Calculated properties

gaseous ZnHCl, name: chlorohydridozinc by binary-encounter-Bethe (BEB) theory on Hartree-Fock orbitals with an ωB97M-V threshold (remark: not checked against measurements) => maximum total electron-impact ionization cross section 6.54 Å², E(σ_max) for electron-impact ionization 72 eV
2H-AlN, Ni-for-Al substitution, spin state with total moment 2 μB for defect charge -1 and 1 μB for defect charge -2 by r2SCAN (remark: such values missed their lab check) => emission linewidth at 0 K for hole capture by the -2 charge state 0.51 eV
Y_Al substitution in the TiN(001)/amorphous Al₂O₃/TiN(001) sandwich containing 5.2 extra O per nm², 3.6 Å from the electrode's outer plane at interface 1, in the amorphous Al2O3, at a site bonded to 1 N + 5 O, 8.6×10¹³ per cm² by PBEsol (remark: one site in one model; the defect moves or rebonds away from this site; includes a wider rearrangement of the stack; not checked against measurements) => formation energy at the electrode's Fermi level (against hcp Y and fcc Al) -2.04 eV
reaction Ru(acac)* + H* → Ru* + Hacac* on Ru(0001), Hacac: acetylacetone (enol), acac: acetylacetonate by r²SCAN+rVV10//rev-vdW-DF2 (remark: the same calculation in rev-vdW-DF2 missed its lab check) => activation energy relative to the separately adsorbed reactants 1.80 eV
amorphous oxide of In and Zn in the atomic ratio 1:3, O atom (bonded to 1 In and 3 Zn; 2.94 Å from the defect) at an O vacancy (charge 0; the missing O was bonded to 1 In and 3 Zn; nearest metals Zn at 1.8 Å, Zn at 1.8 Å, Zn at 1.8 Å, In at 2.2 Å and Zn at 3.1 Å) by HSE06 on r²SCAN geometries (remark: such values missed their lab check; a learned potential made the glass; includes a lasting rearrangement of the glass) => C_Q (e²qQ/h) of ¹⁷O -1.73 MHz
amorphous Si3N4 with 4.3 NH2 and 4.3 NH per nm², reaction C2H3O2* + H2 → AcOH + H* at a full inhibitor layer of acetic acid (bound by AcOH + NH2* → C2H3O2* + NH3; 4.3 per nm²), 1.16 nm² cell, gas at 10 Pa by transition-state theory on ωB97M-V//r²SCAN+rVV10 (remark: r2SCAN+rVV10 missed its lab check on layers' densities and losses; its edge-sharing tetrahedra may be unusually reactive; one patch of a glass that a learned potential made; the slab has a lower form) => Arrhenius activation energy at 250 °C, relative to the adsorbed state 2.22 eV, common logarithm of the forward reaction rate coefficient (per second, from the adsorbed state) at 250 °C -12.1, log10 kr (reverse reaction, kr in s⁻¹) at 250 °C -3.8, Arrhenius activation energy for product desorption into the gas phase at 250 °C 0.64 eV, log10 k in s⁻¹ for the product desorption step at 250 °C 10.6, log10 of the fraction of impinging molecules that react at 250 °C -24.5
diamond cubic Si (Fd3̄m), substitutional N atom, chemical potentials referenced to the elemental phases by HSE06 (remark: not checked against measurements) => energy of defect formation with the Fermi level at the gap centre 1.89 eV, equilibrium charge state for a mid-gap Fermi level 0.00 e, charge-state +1 formation energy (EF at the VB maximum) 1.51 eV, charge-state 0 formation energy (EF at the VB maximum) 1.89 eV, charge-state -1 formation energy (EF at the VB maximum) 2.81 eV
CsCl-type RhAl(110) with 4.0 O atoms per nm², deposited at random and annealed, mean of 2 samples, 100 Å² surface cell by PBEsol + Boltzmann transport (remark: the same calculation in r2SCAN missed its lab check on pure metals; a wider cell would probably scatter more) => surface diffuseness 1 − p (0 = fully specular) 0.515, resistivity size-effect coefficient per surface, Δρ × t, thick-film limit, average over current directions 14.27 μΩ cm nm, surface-scattering contribution to the resistivity–thickness product per surface, thick-film limit, current along [001] 19.19 μΩ cm nm, surface-scattering contribution to the resistivity–thickness product per surface, thick-film limit, current along [11̄0] 9.35 μΩ cm nm
a-InGaZnO (In:Ga:Zn = 1:1:2), In atom (bonded to 5 O; to 6 O without the defect; 3.26 Å from the defect) at an O vacancy holding two H (charge 0; as two H on metals; the missing O was bonded to 3 In and 1 Zn; nearest metals In at 2.1 Å, Zn at 2.3 Å, In at 2.5 Å, In at 2.6 Å and Zn at 3.4 Å) by r2SCAN (remark: such values missed their lab check, which had only other elements; a learned potential made the glass; includes a lasting rearrangement of the glass) => ¹¹⁵In nuclear quadrupole coupling constant (C_Q) -224 MHz, ηQ 0.57
cubic diamond (C), H at an interstitial site adjacent to H at an interstitial site, charge 0, C3v symmetry, local vibrational mode: the highest of 3, shared by the defect's H and H by r2SCAN => modal KE fraction on the defect H with the larger d_min(H–C) 0.73, mode kinetic energy fraction on the defect H with the shorter nearest-neighbor H–C distance 0.22, squared amplitude of the normalized mass-weighted eigenvector on a C atom 1.02 Å from the defect H 0.04, angle of the motion from a ⟨111⟩ direction (for the defect's H with the longer distance to its nearest C) 0 degrees
anatase-type TiO₂ with Sn occupying 5 of the Ti sites in 8 formula units, one SQS supercell relaxed to zero stress, P2 symmetry, parent anatase axes, a ≤ b by r²SCAN+rVV10 (remark: this method missed its lab check) => ω_soft (E ∥ a) 267 cm⁻¹, soft-mode wavenumber along b 267 cm⁻¹, c-axis soft-mode frequency 312 cm⁻¹, proportion of the ionic dielectric response along a arising from the soft phonon 0.18, soft-mode dielectric strength normalised to the sum over all polar phonons (E ∥ b) 0.18, soft-mode share of the c-axis lattice permittivity 0.20
SiO₂ (amorphous, 4.1 surface OH per nm²), C atom (in C4H11OSi; bonded to 2 H, O and C) of the adsorbed product of the step O-H* + SiMe3(OEt) → O-SiMe2(OEt)* + CH4, adsorption density 0.69 nm⁻² by PBEsol ΔSCF on r²SCAN+rVV10 geometries (remark: not checked against measurements; one small patch, and a learned potential made the glass; the surface is metastable, as it has a lower form; the product may have lower forms) => core-level C 1s binding-energy shift (relative to C bonded to 2 H, O and C in gaseous SiMe3(OEt)) -0.03 eV
amorphous oxide of Ga and Zn in the atomic ratio 1:1, O atom (bonded to 2 Ga and 1 Zn; 2.57 Å from the defect) at an O vacancy holding one H (charge -1; as H on metal; the missing O was bonded to 2 Ga and 2 Zn; nearest metals Ga at 1.3 Å, Zn at 1.8 Å, Zn at 2.1 Å, Zn at 3.2 Å and Zn at 3.4 Å) by r2SCAN (remark: not checked against measurements; a learned potential made the glass; metals trap two of the electrons, and in HSE06 such forms are almost never as stable as charge +1; without the cell's charged background, about 0.2 eV higher per unit of positive charge; with the core hole its sign may differ) => initial-state O 1s core-level binding energy shift relative to the O average in the defect-free film -0.36 eV, defect-induced initial-state shift in the O 1s binding energy of the same atom -0.08 eV
a-InGaZnO (In:Ga:Zn = 2:1:3), In atom (bonded to 6 O at 2.09 to 2.25 Å), quenched, defect-free, sample ID 1 by r²SCAN with semicore states (remark: such values missed their lab check, which had only other elements; a learned potential made the glass) => ¹¹⁵In nuclear quadrupole coupling constant (C_Q) -145 MHz
cubic SrIrP (P2₁3), relaxed using the r2SCAN functional by r2SCAN => average carrier speed at the Fermi level 5.14 ×10⁵ m/s
AuCu3-type YSn₃ by PBEsol (remark: not checked against measurements) => areal ballistic conductance for transport normal to the (001) plane 0.846 ×10¹⁵ S/m², areal ballistic conductance for transport normal to the (110) plane 0.815 ×10¹⁵ S/m², areal ballistic conductance for transport normal to the (111) plane 0.810 ×10¹⁵ S/m², direction-averaged specific Sharvin conductance 0.827 ×10¹⁵ S/m²
cubic TiN (Fm3̄m), Fᵢ migration, HF/H₂ atmosphere at 1 bar per gas, treated as a dilute solid solution with no compound precipitation by r²SCAN + harmonic transition-state theory (remark: not checked against measurements) => base-10 logarithm of the permeability in atoms per meter per second at 100 °C -66.6, base-10 logarithm of the permeability in atoms per meter per second at 400 °C -29.0, base-10 logarithm of the permeability in atoms per meter per second at 800 °C -11.4
gaseous MoO2Me, name: methyldioxomolybdenum by CCSD(T)//ωB97X-D3(BJ) (remark: not checked against measurements) => ionisation energy (vertical) 8.69 eV, adiabatic ionization energy 8.47 eV, vertical first electron affinity 1.54 eV
amorphous Si₂N₂O surface terminated with 1.7 NH₂, 3.4 OH and 3.4 NH groups per nm², tricarbonyl(trimethylenemethane)ruthenium adsorbed, cell footprint 1.18 nm², gas pressure set to 10 Pa by transition-state theory on rev-vdW-DF2//r²SCAN+rVV10 (remark: not checked against measurements; one patch of a glass that a learned potential made; the slab has a lower form) => lg θeq for molecular adsorption at 250 °C, with no reactions considered -8.0
the W vacancy on bcc W(211), ideal cut by PBEsol (remark: not checked against measurements) => E_f (relative to bulk) 1.20 eV
a-InGaZnO (In:Ga:Zn = 3:1:1), O atom (bonded to 2 In, 1 Ga and 1 Zn; 2.77 Å from the defect) at interstitial H (charge -1; as a hydroxyl; nearest metals In at 2.7 Å, In at 2.8 Å, In at 2.9 Å, Ga at 2.9 Å and Zn at 3.1 Å) by r2SCAN (remark: such values missed their lab check; a learned potential made the glass; it may ionize in a larger cell; metals trap two of the electrons, and in HSE06 such forms are almost never as stable as charge +1; includes a lasting rearrangement of the glass) => C_Q (e²qQ/h) of ¹⁷O -2.67 MHz, ηQ 0.57
single missing O atom in a stack of amorphous SiO₂ between two Pt(111) electrodes, site coordinated to 2 Pt and 1 Si, 1.7 Å from the electrode's surface plane at interface 2, 9.9×10¹³ cm⁻² by r2SCAN (remark: one site in one model; includes a wider rearrangement of the stack; another form of the defect shifts it differently; only its sign was checked against measurements) => Δφbn (positive if EWF rises) -0.20 eV
a-InGaZnO (In:Ga:Zn = 5:1:3), O atom (bonded to 2 In and 1 Ga at 1.84 to 2.29 Å), quenched, defect-free, sample ID 1 by HSE06 on r²SCAN geometries (remark: such values missed their lab check; a learned potential made the glass) => C_Q (e²qQ/h) of ¹⁷O -3.24 MHz
amorphous oxide of In and Ga in the atomic ratio 3:1, O atom (neighbours In at 2.13 Å (which has 6 O), In at 2.17 Å (6 O), In at 2.26 Å (6 O), In at 2.39 Å (5 O); 3.6 Å from the defect) at interstitial H (charge -1; as H on metal; nearest metals In at 1.9 Å, In at 2.0 Å, Ga at 3.0 Å, In at 3.1 Å and In at 3.4 Å) by HSE06 ΔSCF on r²SCAN geometries (remark: not checked against measurements; a learned potential made the glass; usually not the lowest form at this charge; includes a lasting rearrangement of the glass; without the cell's charged background, about 0.2 eV higher per unit of positive charge) => O 1s BE shift vs. mean O BE of the defect-free film -0.15 eV
Σ29 (423)[11-2] symmetric tilt grain boundary in L12 Al3Sc by PBEsol (remark: not checked against measurements) => work of separation per unit area 2.21 J m⁻²
amorphous form of InGaZnO₄, Ga atom (bonded to 4 O; 2.71 Å from the defect) at an O vacancy (charge +2; the missing O was bonded to 1 In and 2 Ga; nearest metals In at 2.1 Å, Ga at 2.6 Å, Ga at 2.7 Å, Ga at 2.8 Å and Zn at 3.0 Å) by LAK on r²SCAN geometries (remark: such values missed their lab check; a learned potential made the glass; includes a lasting rearrangement of the glass) => ⁷¹Ga quadrupole coupling constant (C_Q) 25.7 MHz
amorphous oxide of In and Zn in the atomic ratio 2:1, O atom (bonded to 4 In; 2.18 Å from the defect) at interstitial H (charge -1; as a hydroxyl; nearest metals Zn at 2.3 Å, Zn at 2.5 Å, In at 2.7 Å, In at 2.9 Å and In at 2.9 Å) by r2SCAN (remark: such values missed their lab check; a learned potential made the glass; it may ionize in a larger cell; metals trap two of the electrons, and in HSE06 such forms are almost never as stable as charge +1; includes a lasting rearrangement of the glass) => C_Q (e²qQ/h) of ¹⁷O 2.98 MHz, ηQ 0.33
perovskite-phase SrTiO₃ with Ca occupying 1 of the Sr sites in 8 formula units, stress-free, space group P1, pseudocubic axes a ≤ b ≤ c, single domain at 0 K and fixed strain by r²SCAN+rVV10 with PBEsol's Born charges and ε∞ (remark: this method missed its lab check; functionals disagree on whether it's polar; the cell is polar, so this may be a frozen ferroelectric's response; omits the quantum motion that keeps real SrTiO3 non-polar) => differential permittivity along c averaged over fields from −1 to +1 MV/cm 223, P(1 MV/cm) − P(0) along c in the stiffer sense 17.66 μC/cm2, charged energy density at 1 MV/cm along c, in the less polarisable sense 5.95 J/cm³, induced dipole moment per unit volume at 1 MV/cm along +c or −c, whichever is dielectrically softer 21.67 μC/cm2, ESD at 1 MV/cm (along c, softer polarity) 6.46 J/cm³
the aqueous cleavage of the Si-O bond of Si(CH2SiH3)(OH)2-OSiH3 (a cluster model of a low-k film or a silane's monolayer) by HF2⁻, 3 further explicit waters, etchant at 1 mol/L, associative path by ωB97M-V/SMD//B3LYP-D4 (remark: this method missed its lab check) => electronic energy of the reactant complex relative to the isolated reactants -55.6 kJ/mol, relative electronic energy of TS1 (Si–F formation and H transfer, separated reactants set to zero) -2.1 kJ/mol, electronic energy of the first intermediate (adduct) relative to the separated reactants -42.3 kJ/mol, electronic energy ΔE of the second TS (transfer of 3 H) measured from the separated reactants 18.5 kJ/mol, ΔE_elec of INT2 (adduct) vs. separated reactants -37.2 kJ/mol, ΔE‡_elec (separated reactants → TS3, Si–O bond rupture with H transfer) -14.5 kJ/mol
elementary step Mo(cyclo[CCHCHCHCH])(ads) → Mo(ads) + cyclo[CCHCHCHCH](ads) on the Mo(110) surface by RPBE//rev-vdW-DF2 (remark: the saddle has no imaginary mode on a rigid slab) => reaction barrier measured from the adsorbed reactant 0.09 eV
otherwise hydrogen-covered silicon (001)-(2×1) surface, reaction BCl3(g) → BCl2* + Cl* (dissociative adsorption) at neighbouring atoms of two dimers in one row (bare Ge and bare Ge), 2.36 nm² surface cell by rev-vdW-DF2//r²SCAN+rVV10 (remark: not checked against measurements) => product energy referenced to the separated reactants -1.72 eV
gaseous Rh(CH3C(O)CHC(CH2)O)(cod), cod: 1,5-cyclooctadiene by ωB97X-D3(BJ) => electric dipole moment 0.85 D